Simulation summary

NbRu3V2 [P4/mmm, #123] by r2SCAN (remark: metallic, and in good metals electrons carry most of the heat) => Pugh ratio (K/G) 2.61, vl 6.27 km s⁻¹, vt 3.16 km s⁻¹, mean sound speed 3.54 km s⁻¹, T_Debye 435 K, theoretical minimum κL 1.2 W m⁻¹ K⁻¹